{"formula": "gas-phase abstraction step Co(TMEDA)Cl2 + NH2 → Co(CH3N(CH3)CH2CHN(CH3)CH3)Cl2 + NH3", "case": "tmeda: tetramethylethylenediamine", "xc": "PW6B95-D3(BJ)//ωB97X-D3(BJ)", "remark": "the same calculation in ωB97M-V missed its lab check on activation energies; spin-contaminated", "ΔH‡(298 K) relative to separated reactants on the triplet surface [kJ mol⁻¹]": -17.2}
{"formula": "O_i point defect near the interface of a-HfO2 on a-InGaZn4O7", "case": "4.0 Å into the amorphous InGaZn4O7 from interface 2, bonded to 1 O at charge +2, bonded to 4 Zn at charge -2", "xc": "r²SCAN", "remark": "one site in one model; not converged with the cell's size; the same calculation in HSE06 missed its lab check", "effective electron correlation energy, U_eff, of the defect in charge state +1 [eV]": 0.06, "effective electron correlation energy, U_eff, of the defect in charge state 0 [eV]": 0.46}
{"formula": "V_O with added H near the a-HfO2/a-SiO2 interface", "case": "5.5 Å into the amorphous SiO2 from interface 1", "xc": "HSE", "remark": "one site in one model; a metastable level; the passivant doesn't stay bonded at the defect; its depth differs with its charge; this method missed its lab check", "(0/-1) charge transition level above the a-HfO2 VBM [eV]": 2.93}
{"formula": "N-covered Ir(100) at a coverage of 6.8 N atoms/nm², starting from the clean surface", "case": "reaction N(g) → N(surface), 1.18 nm² cell", "xc": "r2SCAN+rVV10", "remark": "this method missed its lab check", "mean reaction energy between zero coverage and this coverage [eV]": -5.06}